Calculated properties

PET-OMat-S (machine-learned potential) gives CuAgLa2 in Amm2 a volume of 26.9 Å³ per atom.